Simulation summary

DFT (PBEsol) predicts that the sulfur–vacancy pair moving on the oxygen sublattice in MgO (path: the lowest for long-range travel, charge 0) (remark: not checked against measurements) has a migration barrier of 4.39 eV.

optB88-vdW//rev-vdW-DF2 gives the reaction Cu(P(CH3)3)(acac)* + H* → Cu(P(CH3)3)* + Hacac* on Al-terminated θ-CuAl2(001) precovered with 16.4 H per nm² (1.83 nm² cell, Hacac: acetylacetone (enol), acac: acetylacetonate) (remark: the same calculation in rev-vdW-DF2 missed its lab check on clean surfaces' barriers; the surface itself rearranges; a bond is so stretched that an adsorbate may be little more than its pieces; the layer rearranges into a higher form than its reference, and a lower one may exist; an adsorbed state may be short-lived; it may split as it lands; the barrier may be far too high, as the path may not begin at the reactant's lowest pose; may include a further rebuilding of the surface; only an estimate, as no saddle converged) an activation barrier from the separately adsorbed reactants of 2.28 eV.

r2SCAN ΔSCF on r2SCAN+rVV10 geometries gives a C atom (bonded to 3 H and C) of intact adsorbed Si(nPr)(OMe)3 on clean TiN(100) slab (adsorbed at an areal density of 0.56/nm²) (remark: not checked against measurements; the hole is probably overscreened in this small cell) a core-level C 1s binding-energy shift (relative to C bonded to 3 H and C in gaseous Si(nPr)(OMe)3, after adding the adsorbate-free surface's work function) of -1.43 eV and a final-state (screening) part of the C 1s shift (relative to C bonded to 3 H and C in gaseous Si(nPr)(OMe)3, after adding the adsorbate-free surface's work function) of -1.71 eV.

RPBE on r2SCAN+rVV10 geometries predicts that the Mo/o-ZrO2/Mo stack in short circuit ((001)-oriented Pca2_1 film, (110)-oriented metal) (8 cation planes thick, bcc Mo strained to fit the film, abrupt single-domain model, polarization counted from cubic fluorite, with 1/2 O added and 1/2 H added for each outermost cation at its top interface, polarized away from the top interface) (remark: not checked against measurements) has an out-of-plane electric field in the film (negative if it opposes the polarization) of 0.8 MV/cm.

r2SCAN meta-GGA gives an O atom (of a hydroxyl; neighbours In at 2.29 Å (which has 6 O), In at 2.40 Å (6 O), In at 2.44 Å (6 O); H at 0.981 Å; 0.98 Å from the defect) at interstitial H (charge +1; as a hydroxyl; nearest metals In at 2.5 Å, In at 2.7 Å, In at 2.9 Å, In at 3.2 Å and In at 3.3 Å) in indium gallium oxide (amorphous, 3 In per 1 Ga) (remark: such values missed their lab check; a learned potential made the glass) a quadrupole coupling C_Q of ¹⁷O of -5.56 MHz and a field-gradient asymmetry η of 0.52.

HISS predicts that a germanium-for-yttrium substitution (GeY) in cubic Y2O3 (Y site in a shell of 6 O, mean radius 2.28 Å, charge states -1 and -2 with net moments of 0 μB and 1 μB respectively, the -1 state being metastable) (remark: one vibration describes it poorly; from an extrapolated curve; such values missed their lab check) has a Huang Rhys factor (charge -2, from the geometry of charge -1) of 73.

HSE06 hybrid DFT gives the zirconium–hafnium complex (ZrAl–HfAl) in AlN (ground-state structure at each charge state q) (remark: its two charges lie on unlike sites or axes; not checked against measurements) a transition level above valence band (+1/0) of 4.17 eV, a pressure coefficient of the transition level's height above the valence band (+1/0) of -1 meV/GPa and a pressure coefficient of the transition level's depth below the conduction band (+1/0) of 45 meV/GPa.

r2SCAN meta-GGA gives an O interstitial near where Al2O3 meets the (0001) face of Al0.25Ga0.75N (0.9 Å into the amorphous Al2O3 from interface 1, the Ga face, (0001), of Al0.25Ga0.75N against Al2O3, bonded to 3 Al at charge +1, bonded to 3 Al at charge -2) (remark: one site in one model; one charge is only metastable; the glass itself may hold the carrier; the defect moves or rebonds away from this site; its depth differs with its charge; the same calculation in HSE06 missed its lab check) a transition level above valence band of Al0.25Ga0.75N (+1/0) of -0.06 eV.